DFT results

We ran detailed balance with unit sticking on rev-vdW-DF2 on Mo(321) with adsorbed AlF3 (remark: this method missed its lab check on binding energies) and found that its log10 of the desorption rate constant in s⁻¹ (200 °C) is -11.1, its log10 of the desorption rate constant in s⁻¹ (300 °C) is -6.3 and its log10 of the desorption rate constant in s⁻¹ (400 °C) is -3.0.
We ran detailed balance with unit sticking on rev-vdW-DF2 on Ru(10-15) with adsorbed CH3CCH (remark: this method missed its lab check on binding energies) and found that its log10 of the desorption rate constant in s⁻¹ (200 °C) is -17.4, its log10 of the desorption rate constant in s⁻¹ (300 °C) is -11.4 and its log10 of the desorption rate constant in s⁻¹ (400 °C) is -7.2.
We ran detailed balance with unit sticking on r2SCAN+rVV10//rev-vdW-DF2 on Rh(111) with adsorbed AlCl3 (remark: the same calculation in rev-vdW-DF2 missed its lab check on binding energies; some starts fell apart, so it may be short-lived; the slab's lower magnetic state isn't used) and found that its log10 of the desorption rate constant in s⁻¹ (200 °C) is -9.9, its log10 of the desorption rate constant in s⁻¹ (300 °C) is -5.4 and its log10 of the desorption rate constant in s⁻¹ (400 °C) is -2.2.